Relaxed structures from a DFT study of these cases:
- C on O's site with added H near the interface of amorphous SiO2 on amorphous InGaZnO4 (model 2)
- C on O's site near the interface of amorphous SiO2 on amorphous InGaZnO4 (model 2)

They can include metastable forms and reference structures, such as a clean host or a free molecule. Learned potentials proposed many of the starting structures, and made any amorphous part.

A periodic cell (CGa20HIn20O149Si35Zn20, charge +7), relaxed in HSE06:
246
Lattice="11 0 0 0 11 0 0 0 26.7144" pbc="T T T"
O 6.835 1.28 0.038
O 1.243 6.854 0.074
Zn 10.787 3.405 0.498
O 7.185 3.738 0.629
O 6.606 6.761 0.676
Zn 5.633 10.954 0.651
O 9.372 10.598 0.769
O 6.525 9.293 0.862
Zn 2.802 7.673 0.983
Ga 2.436 10.446 1.035
O 9.854 8.048 1.433
Zn 2.552 2.398 1.611
Zn 10.956 6.461 1.599
O 3.844 6.326 1.756
O 4.103 10.98 1.776
O 1.206 3.982 1.858
O 1.603 9.018 1.878
O 9.818 2.472 1.99
O 9.157 5.421 1.963
Zn 10.356 0.592 2.122
O 1.434 0.804 2.134
In 8.28 9.313 2.121
In 8.071 3.447 2.638
In 5.684 6.606 2.56
O 3.601 3.219 2.965
In 2.778 5.131 3.032
O 1.081 6.609 3.309
O 7.402 7.731 3.301
Ga 4.603 10.18 3.423
O 6.795 2.086 3.515
In 0.245 3.177 3.491
Ga 8.533 6.239 3.511
O 9.014 10.792 3.472
O 6.939 5.112 3.591
Ga 1.662 8.398 3.639
O 6.419 10.202 3.73
O 3.552 8.68 3.846
Zn 4.932 2.317 3.94
Zn 1.935 0.397 3.988
O 9.545 3.96 4.298
O 4.539 6.158 4.429
O 3.845 0.521 4.464
Ga 7.429 0.656 4.483
O 0.889 9.733 4.736
O 0.589 1.603 4.768
O 1.778 4.399 4.901
O 9.441 6.677 5.045
Zn 7.001 8.657 5.089
Zn 9.999 10.537 5.144
Ga 5.98 5.177 5.286
In 0.418 5.995 5.393
Ga 3.875 7.618 5.503
O 4.94 3.616 5.637
O 1.882 7.527 5.694
O 8.807 1.136 5.769
Ga 3.107 3.654 6.004
O 5.198 8.951 5.989
O 6.802 6.719 6.068
O 8.559 9.421 6.149
O 6.283 0.892 6.173
In 9.254 3.111 6.154
O 7.494 4.257 6.423
Ga 1.077 1.48 6.532
In 4.414 10.98 6.461
O 2.84 1.852 6.57
Ga 8.469 5.949 6.583
Ga 1.264 9.12 6.611
O 10.164 5.026 6.912
O 0.29 10.842 6.943
Zn 6.261 2.766 7.111
O 4.185 6.679 7.15
O 2.849 9.742 7.275
Zn 7.883 0.237 7.373
O 10.849 2.469 7.501
Zn 5.791 7.739 7.52
O 2.853 4.155 7.729
Ga 9.169 8.695 7.724
H 10.87 0.027 7.825
O 0.015 8.408 7.896
O 8.442 7.031 8.154
Ga 3.167 5.841 8.363
O 4.466 0.651 8.523
O 7.534 1.855 8.496
Zn 3.436 2.479 8.573
Zn 0.042 4.829 8.663
O 1.42 6.167 8.665
C 10.866 2.086 8.894
O 5.373 3.3 8.921
O 8.315 9.861 8.882
O 10.238 0.919 9.066
O 5.432 8.657 9.139
O 1.192 2.075 9.203
In 3.628 9.733 9.223
O 10.197 3.155 9.536
Ga 0.694 7.605 9.582
Ga 8.354 2.939 9.737
O 7.639 4.712 9.651
In 5.813 1.448 9.922
Ga 8.611 6.268 9.852
Ga 5.756 4.657 10.095
O 4.012 5.567 10.059
O 10.389 6.05 10.17
O 2.563 8.065 10.157
Zn 9.682 10.488 10.232
In 6.826 9.107 10.567
O 2.667 10.902 10.608
O 3.511 2.628 10.697
O 10.929 8.942 10.737
Ga 1.923 1.625 10.857
O 7.484 2.312 11.237
O 7.901 7.317 11.173
O 5.934 10.894 11.226
Ga 3.002 4.298 11.297
Ga 3.651 7.261 11.505
O 1.306 3.695 11.712
O 8.499 9.969 11.715
O 5.869 4.882 11.89
In 1.505 9.852 11.898
Zn 10.939 5.029 12.029
O 0.764 0.963 12.105
O 5.286 8.063 12.106
O 3.138 5.682 12.501
In 9.568 8.293 12.458
In 7.362 0.537 12.662
Zn 6.99 3.556 12.803
O 10.79 6.699 12.843
O 2.746 8.316 12.814
In 6.708 6.565 12.922
O 6.146 2.087 13.645
In 0.697 2.371 13.57
O 8.026 4.998 13.63
O 0.333 9.27 13.645
O 10.291 3.82 13.668
In 4.279 9.481 13.673
O 9.001 0.921 13.807
Zn 1.194 7.389 13.816
O 8.118 7.822 13.939
O 2.53 10.695 13.926
O 5.781 10.712 14.25
O 2.372 3.331 14.545
In 3.413 5.335 14.504
O 5.265 6.462 14.553
Si 9.124 4.377 14.684
Si 1.208 10.201 14.704
Si 5.674 1.217 14.929
O 0.222 0.464 15.023
Si 9.544 0.254 15.146
O 9.023 9.742 15.334
O 4.182 1.586 15.417
O 2.159 6.767 15.382
O 8.283 3.241 15.452
Si 8.201 8.368 15.484
O 4.082 8.463 15.723
O 9.819 5.278 15.831
Si 3.171 2.737 15.857
Si 5.368 7.408 15.896
O 6.629 8.374 15.931
O 1.567 9.28 15.98
O 6.638 1.383 16.199
O 4.023 4.16 16.205
Si 2.563 8.06 16.328
O 9.215 1.028 16.495
Si 8.038 2.108 16.582
O 8.935 7.504 16.595
O 2.203 2.285 17.009
O 5.095 6.409 17.109
Si 9.404 6.08 17.198
Si 4.704 4.902 17.566
O 2.663 7.754 17.855
O 5.972 4.058 17.961
O 8.211 5.344 17.995
O 8.116 2.697 18.057
O 10.61 6.327 18.223
O 0.388 0.889 18.275
Si 1.648 1.897 18.49
Si 7.464 4.052 18.616
O 3.57 4.917 18.669
O 1.18 3.255 19.209
O 2.812 1.139 19.33
O 9.825 9.801 19.259
Si 10.692 0.155 19.545
Si 2.596 8.011 19.472
O 3.037 9.521 19.744
Si 10.844 6.631 19.814
O 1.121 7.607 19.935
O 7.417 3.977 20.209
Si 3.696 5.422 20.229
O 3.614 7.024 20.212
O 9.717 1.18 20.347
Si 2.53 10.916 20.376
O 9.64 7.475 20.488
O 0.934 10.824 20.549
Si 1.116 3.994 20.645
O 0.038 5.202 20.564
Si 9.22 9.029 20.586
O 5.139 5.074 20.758
O 7.616 9.072 20.865
O 2.536 4.67 21.031
Si 6.426 4.407 21.409
O 0.843 2.837 21.749
O 3.208 0.192 21.809
Si 9.233 0.608 21.782
O 9.726 10.019 21.823
O 7.621 0.533 21.905
O 5.465 9.916 22.047
Si 7.061 10.004 22.084
O 5.907 3.135 22.269
O 7.159 5.516 22.289
Si 4.322 10.701 22.852
O 9.876 1.52 22.957
Si 0.325 2.221 23.126
O 8.768 7.356 23.381
O 9.432 4.902 23.454
Si 8.123 5.874 23.502
O 5.013 0.966 23.609
Si 5.337 2.543 23.628
O 7.553 9.624 23.606
O 1.225 1.134 23.98
O 3.699 9.726 24.002
O 3.919 3.217 24.143
O 0.369 3.417 24.222
Si 8.66 8.673 24.287
O 0.767 5.957 24.369
Si 10.631 4.81 24.485
O 10.051 9.347 24.725
O 6.433 2.885 24.801
O 7.358 5.681 24.893
O 3.016 7.264 24.893
Si 3.876 8.62 25.139
O 5.432 8.207 25.347
Si 1.937 6.199 25.442
Si 1.043 1.173 25.576
Si 3.379 3.361 25.636
O 8.047 8.208 25.771
O 2.672 4.789 25.873
O 10.611 1.74 26.128
O 10.105 4.804 26.064
O 2.279 2.192 26.208
Zn 8.784 0.999 26.347
O 1.266 10.722 26.301
Si 6.254 2.788 26.395
Si 6.588 8.098 26.441
In 10.688 9.142 26.609
O 3.455 9.188 26.617
O 4.635 3.019 26.678
In 8.186 5.514 26.693

A periodic cell (CGa20HIn20O149Si35Zn20, charge +5), relaxed in HSE06:
246
Lattice="11 0 0 0 11 0 0 0 26.7144" pbc="T T T"
In 10.714 9.255 0.005
Zn 8.851 1.292 0.072
O 1.193 6.934 0.062
O 6.836 1.432 0.195
Zn 10.757 3.53 0.457
O 7.144 3.893 0.608
Zn 5.663 0.066 0.738
O 6.512 6.853 0.664
O 6.585 9.418 0.842
O 9.443 10.696 0.912
Zn 2.748 7.764 0.981
Ga 2.414 10.569 1.085
O 9.782 8.113 1.463
Zn 2.495 2.485 1.647
Zn 10.899 6.547 1.602
O 3.779 6.388 1.715
O 4.09 0.085 1.779
O 9.642 2.495 1.822
O 1.132 4.091 1.809
O 1.516 9.117 1.812
O 9.099 5.511 1.919
O 1.448 0.898 2.201
In 8.28 9.403 2.212
Zn 10.406 0.668 2.347
In 7.957 3.497 2.619
In 5.594 6.705 2.558
O 3.551 3.315 2.972
In 2.74 5.233 3.048
O 1.044 6.75 3.26
O 7.313 7.782 3.301
In 0.137 3.335 3.42
Ga 4.553 10.276 3.426
O 6.706 2.12 3.496
Ga 8.438 6.266 3.487
O 6.82 5.161 3.552
Ga 1.652 8.559 3.607
O 8.987 10.859 3.589
O 3.557 8.738 3.735
O 6.374 10.265 3.709
Zn 4.857 2.382 3.99
Zn 1.867 0.721 4.224
O 9.398 4.045 4.2
O 4.433 6.212 4.408
O 3.81 0.612 4.488
Ga 7.385 0.715 4.494
O 0.273 1.745 4.651
O 0.932 9.923 4.659
O 1.674 4.524 4.829
O 9.321 6.755 5.007
Zn 6.928 8.697 5.085
Zn 10.176 0.047 5.224
Ga 5.855 5.17 5.249
In 0.36 6.222 5.303
Ga 3.782 7.663 5.497
O 1.853 7.705 5.591
O 4.785 3.678 5.652
O 8.683 1.23 5.821
Ga 2.909 3.707 5.979
O 5.124 8.94 5.966
O 6.206 0.923 6.128
In 9.491 3.104 6.093
O 6.716 6.614 6.072
O 8.313 9.435 6.272
O 7.583 4.151 6.384
O 2.636 1.931 6.549
Ga 8.443 5.854 6.526
Ga 1.184 9.372 6.538
In 4.377 10.991 6.457
O 10.288 5.144 6.76
O 0.178 10.908 6.989
Zn 6.389 2.701 7.076
O 4.011 6.726 7.17
Zn 7.852 0.125 7.329
O 2.81 9.812 7.285
Ga 1.048 1.402 7.541
Zn 5.752 7.633 7.464
O 0.029 8.252 7.617
O 10.77 2.714 7.703
O 2.574 4.359 7.696
Ga 9.16 8.588 7.655
Zn 0.541 4.442 8.132
O 8.47 6.896 8.096
Zn 3.518 2.563 8.368
O 4.597 0.457 8.542
O 7.496 1.642 8.548
Ga 3.046 6.032 8.538
O 5.312 3.207 8.761
O 8.417 9.727 8.948
O 1.987 1.651 9.126
O 5.566 8.543 9.093
O 1.249 5.963 9.223
In 3.735 9.614 9.164
Ga 0.723 7.809 9.363
O 7.612 4.624 9.479
Ga 8.267 2.764 9.717
O 2.826 7.776 9.741
Ga 8.797 6.125 9.783
Ga 5.842 4.59 9.877
In 5.733 1.283 10.04
O 4.168 5.491 10.014
O 0.648 9.556 10.131
Zn 9.802 9.873 10.227
O 10.178 4.663 10.252
O 10.113 7.42 10.253
In 6.96 8.824 10.551
C 9.794 3.485 10.653
Ga 2.541 1.388 10.816
O 3.317 10.615 11.017
O 4.098 2.369 11.081
O 7.338 2.057 11.211
Zn 0.827 5.379 11.173
O 7.825 6.883 11.214
Ga 3.78 7.143 11.333
O 6.018 10.585 11.354
O 1.864 3.753 11.495
Ga 3.697 4.146 11.489
O 10.181 2.977 11.696
O 5.757 4.57 11.795
O 8.635 9.567 11.778
In 1.504 9.937 11.947
O 1.178 1.032 11.983
O 5.396 7.888 11.971
In 9.616 7.749 12.415
O 3.346 5.673 12.513
O 2.812 8.278 12.471
O 0.138 6.364 12.641
In 7.458 0.29 12.683
Zn 6.973 3.296 12.726
In 4.387 9.764 12.831
In 6.689 6.317 12.899
In 0.885 2.72 13.041
O 8.165 4.633 13.55
Zn 1.457 7.303 13.586
O 0.384 9.044 13.567
O 6.206 1.887 13.7
O 9.038 0.79 13.788
O 2.528 10.489 13.881
O 8.245 7.416 13.999
O 5.701 10.524 14.209
O 2.433 3.347 14.471
O 10.504 3.409 14.487
In 3.485 5.283 14.516
O 5.366 6.289 14.547
Si 1.226 9.994 14.688
Si 5.629 1.002 14.92
Si 8.996 4.154 14.857
Si 9.571 0.077 15.118
O 0.204 0.168 15.079
O 8.988 9.567 15.225
H 0.043 3.595 15.27
O 2.15 6.64 15.307
O 4.137 1.477 15.356
Si 8.225 8.181 15.459
O 8.059 3.112 15.611
Si 3.172 2.665 15.785
O 4.095 8.257 15.794
O 6.652 8.274 15.834
O 9.638 5.186 15.915
Si 5.399 7.305 15.861
O 1.574 9.101 15.98
O 4.073 4.041 16.193
O 6.54 1.107 16.251
Si 2.588 7.898 16.296
O 9.146 0.853 16.454
Si 7.921 1.859 16.643
O 8.859 7.423 16.719
O 2.145 2.281 16.927
O 5.256 6.248 17.074
Si 9.307 5.992 17.304
Si 4.763 4.783 17.543
O 2.591 7.542 17.83
O 5.953 3.861 18.013
O 8.043 2.446 18.128
O 8.188 5.155 18.102
O 0.356 0.877 18.248
O 10.551 6.236 18.283
Si 1.637 1.865 18.422
O 3.603 4.876 18.621
Si 7.441 3.836 18.671
O 2.816 1.081 19.221
O 1.203 3.219 19.18
O 9.814 9.771 19.281
Si 2.582 7.932 19.409
Si 10.696 0.125 19.529
O 3.032 9.456 19.609
Si 10.846 6.587 19.854
O 1.115 7.573 19.94
Si 3.738 5.385 20.174
O 3.612 6.983 20.189
O 7.415 3.796 20.266
Si 2.557 10.852 20.272
O 9.754 1.159 20.353
O 9.659 7.45 20.537
O 0.966 10.768 20.484
Si 1.167 3.949 20.627
O 0.088 5.161 20.595
Si 9.246 9.01 20.633
O 5.199 5.064 20.675
O 7.649 9.058 20.942
O 2.6 4.609 20.989
Si 6.433 4.377 21.409
O 3.26 0.124 21.692
O 0.908 2.794 21.728
Si 9.28 0.606 21.801
O 9.78 10.018 21.845
O 7.667 0.532 21.926
O 5.514 9.915 22.124
O 7.182 5.518 22.23
Si 7.11 10.009 22.157
O 5.848 3.172 22.307
Si 4.311 10.704 22.831
O 9.923 1.541 22.948
Si 0.36 2.256 23.131
O 9.454 4.948 23.382
O 8.742 7.375 23.38
Si 8.12 5.881 23.47
O 4.929 1.005 23.58
Si 5.283 2.57 23.662
O 7.629 9.662 23.67
O 1.266 1.203 24.008
O 3.642 9.763 23.976
O 3.886 3.276 24.172
O 0.393 3.5 24.166
O 0.772 6.033 24.335
Si 8.7 8.659 24.344
Si 10.634 4.883 24.44
O 6.388 2.861 24.828
O 7.345 5.635 24.841
O 10.114 9.244 24.804
O 3.019 7.333 24.92
Si 3.854 8.706 25.162
O 5.429 8.35 25.345
Si 1.907 6.285 25.444
Si 1.054 1.268 25.605
Si 3.361 3.455 25.669
O 8.033 8.15 25.786
O 2.637 4.874 25.875
O 10.072 4.902 25.999
O 10.639 1.868 26.112
O 2.285 2.281 26.237
O 1.273 10.827 26.327
Si 6.231 2.889 26.428
Si 6.566 8.202 26.46
O 3.429 9.276 26.629
O 4.62 3.148 26.702
In 8.154 5.662 26.67

A periodic cell (CGa20HIn20O149Si35Zn20, charge +3), relaxed in HSE06:
246
Lattice="11 0 0 0 11 0 0 0 26.7144" pbc="T T T"
O 1.308 6.977 0.018
O 3.489 9.163 0.022
Zn 8.881 1.12 0.158
O 6.875 1.374 0.168
O 7.132 3.906 0.537
Zn 10.569 3.433 0.553
O 6.647 6.882 0.657
Zn 5.777 0.03 0.898
O 6.807 9.432 0.872
O 9.698 10.556 0.919
Ga 2.498 10.575 1.062
Zn 2.749 7.695 1.189
O 9.885 7.839 1.26
Zn 2.241 2.706 1.649
Zn 0.03 6.313 1.647
O 9.384 2.373 1.725
O 4.158 0.044 1.826
O 3.984 6.392 1.773
O 1.483 9.189 1.793
O 0.816 4.18 1.923
O 9.022 5.402 1.982
O 1.55 0.942 2.053
In 8.585 9.192 2.16
Zn 10.495 0.799 2.346
In 7.89 3.57 2.568
In 5.791 6.754 2.57
O 3.345 3.442 2.998
O 1.395 6.804 3.007
In 2.91 5.418 3.288
O 6.56 2.173 3.376
O 7.482 7.775 3.386
Ga 4.48 10.374 3.545
O 8.967 10.835 3.454
Ga 1.536 8.576 3.612
O 6.813 5.214 3.669
Ga 8.626 6.154 3.702
In 0.143 3.692 3.824
O 3.448 8.872 3.787
O 6.285 10.337 3.796
Zn 1.836 0.777 4.038
Zn 4.735 2.536 3.961
Ga 7.45 0.742 4.113
O 0.166 1.712 4.232
O 9.208 4.155 4.329
O 3.735 0.779 4.516
O 4.484 6.399 4.473
O 9.934 7 4.603
O 0.83 10.047 4.581
Zn 10.059 0.235 5.144
O 1.561 4.707 5.144
Zn 6.879 8.811 5.066
Ga 5.785 5.268 5.32
Ga 3.71 7.873 5.476
O 8.448 1.393 5.559
O 4.552 3.784 5.58
O 1.767 7.869 5.568
In 0.257 6.416 6.019
O 5.03 9.139 6.004
O 8.289 9.663 6.101
Ga 2.804 3.748 6.227
O 6.709 6.858 6.178
In 8.92 3.307 6.284
Ga 1.067 9.575 6.417
O 6.999 4.349 6.483
In 4.069 0.411 6.598
O 5.95 1.102 6.697
O 2.483 1.954 6.681
O 0.017 0.109 6.937
O 9.532 5.373 6.991
O 3.935 6.841 7.093
Zn 7.72 0.44 7.194
O 10.816 3.07 7.19
O 2.672 9.973 7.211
Ga 7.822 5.942 7.322
Zn 6.09 2.874 7.367
Zn 5.593 7.854 7.428
Ga 0.844 1.619 7.535
Ga 9.117 8.962 7.521
O 10.918 8.515 7.551
O 2.8 4.303 7.981
O 8.044 2.387 8.148
O 0.938 6.204 8.132
Zn 10.847 4.603 8.33
Ga 2.857 6.116 8.358
O 8.414 7.525 8.489
O 8.478 10.293 8.705
O 4.087 0.615 8.9
In 3.626 9.56 8.973
Zn 3.071 2.755 9.146
O 7.321 5.389 9.071
O 5.208 3.185 9.161
O 5.49 8.593 9.163
Ga 0.655 7.966 9.268
O 1.276 1.856 9.379
O 2.528 7.691 9.46
Ga 8.575 2.9 9.796
Ga 5.794 4.83 9.766
Zn 10.033 10.799 9.825
O 9.621 4.482 9.92
O 4.203 5.857 9.94
Ga 8.929 6.269 9.921
O 0.709 9.823 10.025
In 7.295 9.044 10.105
In 5.432 1.363 10.289
O 10.512 7.23 10.539
O 9.751 1.644 10.628
H 0.964 5.164 10.682
Ga 0.401 2.535 10.9
Ga 3.944 7.487 11.006
O 7.23 2.419 11.059
O 2.946 3.411 11.052
O 3.473 9.315 11.093
O 6.412 10.709 11.147
O 8.016 7.217 11.254
O 8.949 9.927 11.293
In 1.933 10.723 11.422
C 0.648 4.463 11.469
Ga 3.91 4.818 11.639
O 5.879 4.929 11.64
O 3.941 0.809 11.772
O 5.474 7.928 12.013
In 8.054 0.747 12.171
O 1.121 1.49 12.291
In 9.604 8.286 12.28
O 3.089 6.361 12.375
In 4.912 9.935 12.502
O 0.565 4.924 12.616
Zn 6.573 3.453 12.843
In 3.073 2.262 12.877
In 6.853 6.52 12.877
O 4.272 3.92 13.312
Zn 1.327 6.695 13.265
O 0.355 8.386 13.441
O 2.276 10.184 13.411
O 6.407 1.656 13.51
O 7.894 4.704 13.649
O 9.731 2.817 13.818
O 8.572 10.77 13.845
O 8.361 7.662 13.95
Zn 0.319 1.919 14.148
Si 1.097 9.617 14.305
O 5.411 10.366 14.356
In 3.754 5.438 14.509
O 5.537 6.455 14.544
O 2.044 2.763 14.686
Si 8.885 3.875 14.686
O 0.044 10.851 14.653
Si 5.721 0.866 14.773
O 4.276 1.637 15.078
O 2.186 6.571 15.132
Si 9.448 10.707 15.153
Si 8.296 8.021 15.554
O 7.842 3.082 15.655
O 1.58 9.034 15.721
Si 3.184 2.554 15.837
O 9.833 4.716 15.751
O 4.109 8.218 15.829
O 9.273 9.266 15.844
Si 5.469 7.36 15.917
O 6.751 8.295 15.995
O 6.575 0.894 16.143
Si 2.564 7.838 16.146
O 9.231 0.891 16.211
O 3.929 4.031 16.181
Si 7.888 1.738 16.549
O 8.712 6.835 16.519
O 5.223 6.187 17.027
O 2.522 1.986 17.138
Si 9.435 5.542 17.122
Si 4.756 4.71 17.496
O 2.461 7.487 17.684
O 5.982 3.791 17.88
O 7.916 2.125 18.106
O 8.422 4.718 18.056
O 10.605 6.06 18.112
O 0.487 0.762 18.272
Si 1.774 1.735 18.546
Si 7.43 3.583 18.607
O 3.667 4.753 18.644
O 1.285 3.128 19.18
O 9.818 9.706 19.218
Si 2.529 7.843 19.272
Si 10.746 0.016 19.52
O 2.875 0.999 19.468
O 2.988 9.36 19.505
Si 10.815 6.464 19.692
O 1.077 7.458 19.823
O 3.601 6.932 20.037
O 7.309 3.642 20.194
Si 3.764 5.343 20.165
O 9.822 1.085 20.318
O 9.622 7.349 20.351
Si 2.561 10.672 20.351
O 0.068 5.068 20.487
O 0.965 10.6 20.512
Si 1.185 3.898 20.61
Si 9.242 8.915 20.558
O 5.219 5.107 20.735
O 7.656 8.979 20.919
O 2.596 4.608 20.979
Si 6.447 4.313 21.389
O 0.922 2.766 21.728
Si 9.327 0.523 21.761
O 9.8 9.92 21.768
O 3.249 10.823 21.778
O 7.711 0.464 21.855
O 7.327 5.376 22.181
O 5.584 9.82 22.216
Si 7.177 9.942 22.162
O 5.818 3.137 22.286
O 9.969 1.454 22.909
Si 4.359 10.594 22.91
Si 0.386 2.208 23.137
O 8.76 7.356 23.295
O 9.593 4.972 23.374
Si 8.215 5.832 23.441
O 4.926 0.975 23.523
Si 5.283 2.533 23.655
O 7.783 9.665 23.651
O 1.303 1.171 24.001
O 3.714 9.742 24.114
O 3.9 3.246 24.179
O 0.409 3.437 24.178
Si 8.824 8.61 24.312
O 0.916 5.955 24.351
Si 10.732 4.855 24.477
O 6.413 2.8 24.792
O 7.458 5.59 24.816
O 10.264 9.112 24.768
O 3.179 7.273 24.901
Si 3.945 8.656 25.271
O 5.542 8.401 25.4
Si 2.043 6.27 25.461
Si 1.102 1.243 25.613
Si 3.411 3.422 25.695
O 8.129 8.125 25.733
O 2.755 4.868 25.942
O 10.148 4.881 26.02
O 10.678 1.792 26.143
O 2.279 2.318 26.235
O 1.43 10.787 26.242
Si 6.277 2.832 26.401
Si 6.707 8.236 26.477
O 4.668 3.059 26.69
In 8.243 5.675 26.68
In 10.955 9.105 26.69

A periodic cell (CGa20HIn20O149Si35Zn20, charge +2, net moment 1 μB), relaxed in HSE06:
246
Lattice="11 0 0 0 11 0 0 0 26.7144" pbc="T T T"
In 8.334 5.794 0.071
Zn 8.946 1.154 0.158
O 6.897 1.476 0.161
Zn 10.658 3.51 0.608
O 7.14 3.986 0.584
O 6.609 6.927 0.664
Zn 5.791 0.139 0.864
O 6.729 9.478 0.853
O 9.685 10.529 0.907
Ga 2.491 10.509 1.002
Zn 2.673 7.602 1.128
O 9.711 7.802 1.221
O 9.452 2.382 1.749
Zn 2.304 2.566 1.713
O 3.903 6.285 1.716
O 1.467 9.144 1.77
O 4.16 10.993 1.759
O 0.941 4.049 2.042
O 1.56 0.836 2.057
O 9.011 5.35 2.062
In 8.456 9.208 2.146
Zn 10.493 0.725 2.348
Zn 10.67 6.546 2.288
In 5.693 6.655 2.541
In 7.852 3.447 2.562
O 3.433 3.317 3.038
O 1.419 6.806 2.965
In 2.788 5.255 3.173
O 6.551 2.038 3.375
O 7.408 7.66 3.382
Ga 4.494 10.265 3.443
O 8.918 10.767 3.466
O 6.709 5.093 3.634
Ga 1.633 8.552 3.589
O 3.513 8.74 3.742
In 0.045 3.565 3.839
Ga 8.438 6.008 3.782
O 6.284 10.208 3.772
Zn 1.855 0.68 4.043
Zn 4.757 2.377 4.056
O 0.171 1.584 4.218
Ga 7.382 0.644 4.259
O 9.113 4.043 4.35
O 4.373 6.236 4.449
O 9.986 6.76 4.4
O 3.742 0.603 4.49
O 0.885 9.937 4.593
Zn 10.066 0.113 5.118
O 1.499 4.623 5.096
Zn 6.818 8.681 5.051
Ga 5.702 5.159 5.31
Ga 3.689 7.672 5.501
O 8.533 1.3 5.576
O 1.781 7.744 5.588
O 4.534 3.664 5.658
O 4.969 8.987 6.004
Ga 2.735 3.644 6.129
In 0.159 6.376 6.062
O 6.637 6.737 6.092
O 8.21 9.574 6.078
O 6.002 0.99 6.307
In 8.929 3.217 6.331
O 6.985 4.232 6.41
Ga 1.078 9.432 6.442
In 4.205 0.038 6.521
O 2.547 1.821 6.593
O 0.008 10.939 6.901
O 10.885 2.929 7.051
O 9.523 5.275 7.055
Zn 7.693 0.34 7.177
O 3.995 6.652 7.158
Zn 6.011 2.72 7.254
Ga 7.728 5.782 7.269
O 2.637 9.843 7.348
Ga 0.875 1.436 7.431
O 10.795 8.309 7.408
Zn 5.601 7.757 7.486
Ga 8.999 8.836 7.509
O 2.59 4.166 7.927
O 7.875 2.25 8.027
Zn 0.455 4.3 8.243
O 1.062 6.2 8.154
O 8.156 7.4 8.312
Ga 2.941 5.981 8.46
Zn 3.329 2.338 8.587
O 4.365 0.541 8.693
O 8.354 10.106 8.741
O 5.21 3.04 9.073
O 7.059 5.32 9.051
O 5.415 8.683 9.101
O 1.565 1.729 9.151
Ga 0.565 7.749 9.21
In 3.538 9.606 9.214
Ga 8.432 2.459 9.709
O 2.612 7.591 9.729
Ga 8.575 6.245 9.804
O 9.885 1.418 9.857
Zn 9.923 10.52 9.919
Ga 5.666 4.586 9.986
O 0.574 9.47 9.997
O 9.216 4.265 10.083
O 3.885 5.351 10.118
C 10.561 4.143 10.21
O 10.208 7.057 10.249
In 7.112 9.023 10.187
In 5.184 1.264 10.518
Ga 0.43 2.278 10.493
H 10.977 5.114 10.509
O 7.33 2.03 11.119
O 3.446 10.553 11.089
O 7.802 7.203 11.198
Ga 3.534 7.066 11.357
O 6.122 10.533 11.359
Ga 3.207 4.073 11.498
O 8.821 9.749 11.458
O 4.125 2.577 11.65
In 1.502 10.167 11.749
O 1.478 3.512 11.848
O 6.116 4.737 11.784
O 0.539 1.002 11.86
O 5.19 7.742 11.901
In 9.608 7.955 12.256
In 7.727 0.328 12.458
O 3.11 5.614 12.546
O 2.693 8.384 12.484
In 4.534 9.614 12.643
Zn 0.063 4.677 12.656
Zn 6.975 3.312 12.776
In 6.634 6.463 12.811
O 10.904 6.485 12.921
O 0.34 9.227 13.415
In 1.269 2.045 13.481
O 6.398 1.67 13.577
Zn 1.372 7.441 13.582
O 10.536 3.209 13.849
O 2.074 0.132 13.884
O 8.21 4.364 13.857
O 8.213 7.422 13.872
O 8.5 10.807 14.2
O 5.368 10.41 14.27
In 3.489 5.328 14.527
O 5.353 6.349 14.549
O 2.477 3.408 14.614
Si 1.012 10.155 14.616
Si 5.644 0.897 14.795
Si 9.309 3.7 14.848
O 4.236 1.617 15.189
O 10.879 0.06 15.292
O 2.194 6.744 15.262
Si 8.281 7.766 15.471
Si 9.36 10.486 15.481
O 8.634 2.491 15.678
O 9.419 8.876 15.704
O 1.706 9.234 15.736
Si 3.334 2.732 15.834
O 4.179 8.339 15.826
Si 5.45 7.353 15.866
O 6.771 8.237 15.854
O 10.06 4.64 15.969
O 6.465 1.058 16.177
O 4.222 4.107 16.206
Si 2.64 8.019 16.201
O 8.536 6.566 16.494
Si 7.92 1.479 16.723
O 8.805 0.144 16.834
O 2.396 2.241 17.009
O 5.288 6.338 17.114
Si 9.514 5.515 17.228
Si 4.915 4.836 17.542
O 2.535 7.706 17.746
O 6.18 3.991 17.939
O 10.603 6.28 18.149
O 0.481 0.898 18.246
O 7.851 2.099 18.203
O 8.685 4.602 18.254
Si 1.771 1.878 18.46
O 3.765 4.812 18.64
Si 7.542 3.584 18.721
O 1.305 3.237 19.183
O 2.913 1.104 19.317
Si 2.599 7.973 19.341
O 9.909 9.791 19.25
Si 10.779 0.147 19.511
O 3.07 9.476 19.63
Si 10.869 6.601 19.737
O 1.145 7.576 19.882
O 3.665 7.008 20.048
Si 3.82 5.416 20.159
O 9.828 1.186 20.316
O 7.356 3.646 20.305
Si 2.619 10.859 20.331
O 9.683 7.464 20.432
O 0.119 5.182 20.494
O 1.023 10.797 20.503
Si 1.222 3.997 20.614
Si 9.299 9.031 20.585
O 5.269 5.162 20.737
O 7.703 9.101 20.906
O 2.643 4.691 20.967
Si 6.44 4.333 21.447
O 0.961 2.866 21.736
O 3.313 0.095 21.752
Si 9.354 0.628 21.769
O 9.845 10.035 21.793
O 7.74 0.567 21.877
Si 7.191 10.045 22.149
O 5.594 9.954 22.17
O 5.744 3.155 22.293
O 7.262 5.384 22.308
O 10.001 1.558 22.908
Si 4.371 10.704 22.901
Si 0.43 2.286 23.142
O 8.719 7.382 23.325
O 9.556 4.978 23.415
Si 8.195 5.858 23.528
O 4.949 1.022 23.639
O 7.772 9.72 23.632
Si 5.258 2.598 23.701
O 1.331 1.235 24.003
O 3.702 9.77 24.032
O 3.872 3.308 24.204
O 0.441 3.495 24.197
O 0.876 6.008 24.263
Si 8.788 8.656 24.318
Si 10.723 4.891 24.495
O 3.199 7.28 24.746
O 6.406 2.922 24.802
O 10.233 9.142 24.768
O 7.5 5.651 24.938
Si 3.921 8.668 25.189
O 5.518 8.425 25.349
Si 2.011 6.361 25.351
Si 1.121 1.283 25.62
Si 3.382 3.51 25.721
O 8.083 8.211 25.74
O 2.683 4.95 25.911
O 10.181 4.911 26.046
O 10.708 1.849 26.159
O 1.427 10.812 26.211
O 2.298 2.356 26.261
Si 6.284 2.944 26.414
O 1.283 7.171 26.547
Si 6.649 8.27 26.464
O 4.668 3.179 26.698
In 10.944 9.025 26.682
O 3.444 9.116 26.666
